First-principles data

Task: estimate the r2SCAN+rVV10 result for the reaction Cu(hfac)2 → Cu(hfac)* + hfac* (Cu(hfac)2 = bis(hexafluoroacetylacetonato)copper) on bare Cu(111) surface (1.48 nm² of surface per supercell) (remark: this method missed its lab check on barriers).
Answer: transition-state energy (relative to the separated reactants) -1.86 eV and largest barrier from a minimum on the path itself 0.15 eV

Q: What does ωB97M-V//ωB97X-D3(BJ) give for gaseous AlCl (name: aluminium monochloride)?
A: The change in the cation's energy on relaxing from the neutral's geometry is -0.10 eV.

Q: What does rev-vdW-DF2 give for NiAl(110), Al/Ni-terminated: CH* → C* + H* (remark: not checked against measurements)?
A: The reaction energy (each species adsorbed separately) is 0.27 eV.

Q: What does ωB97M-V/SMD//B3LYP-D4 with no outer waters and a literature proton hydration energy give for the solution equilibrium H<sub>2</sub>S<sub>2</sub>O<sub>3</sub> ⇄ HS<sub>2</sub>O<sub>3</sub>⁻ + H⁺ (solvent: water) (ligand, in any protonation state: thiosulfate) (remark: this method missed its lab check; the method's mean absolute error on like measurements is 3.0 log units)?
A: The pKa at 25 °C is -11.9 and the standard Gibbs energy of reaction at 25 °C is -68.0 kJ/mol.

Q: What does scalar-relativistic r2SCAN give for an isolated pair of neutral Cs and Lu atoms (lowest electronic state found)?
A: The energy of the next electron configuration found above the lowest (2.4 Å apart) is 0.50 eV, the energy of the next electron configuration found above the lowest (2.6 Å apart) is 0.55 eV, the energy of the next electron configuration found above the lowest (2.8 Å apart) is 0.56 eV, the energy of the next electron configuration found above the lowest (3 Å apart) is 0.53 eV and the energy of the next electron configuration found above the lowest (3.25 Å apart) is 0.43 eV.

Task: estimate the r2SCAN-D4//ωB97X-D3(BJ) result for gaseous RhO2 (name: rhodium dioxide) (remark: not checked against measurements).
Answer: vertical electron affinity 2.42 eV and adiabatic electron affinity 2.53 eV

Q: What does r2SCAN give for Ti-doped t-ZrO<sub>2</sub> (P42/nmc, 18.8% Ti on cation sites) (fully relaxed, single Zr<sub>26</sub>Ti<sub>6</sub>O<sub>64</sub> SQS) (remark: not checked against measurements; the tetragonal cell is distorted, and is tetragonal only on average)?
A: The shortest edge of the pseudocubic cell is 5.052 Å, the middle edge of the pseudocubic cell is 5.055 Å and the longest edge of the pseudocubic cell is 5.271 Å.

Task: estimate the r2SCAN result for a Co-on-Si antisite defect in B20 CoSi (space group #198) (remark: not checked against measurements).
Answer: relaxation volume 2.8 Å³, change in the total moment from the defect 6.2 μB, slope of the formation energy with tensile biaxial strain in the (001) plane -54 meV/% and slope of the formation energy with tensile strain under uniaxial stress along [100] -19 meV/%